DFT results

At the r2SCAN level, B2 YRh shows an elastic constant (C11) of 165 GPa, an elastic constant (C12) of 93.3 GPa and an elastic constant (C44) of 36.7 GPa.

At the r2SCAN level, Sc3Pd4Zn2 in C2/m shows an elastic constant (C11) of 168 GPa, an elastic constant (C12) of 86.4 GPa, an elastic constant (C13) of 89.7 GPa, an elastic constant (C22) of 200 GPa, an elastic constant (C23) of 64.9 GPa and an elastic constant (C33) of 185 GPa.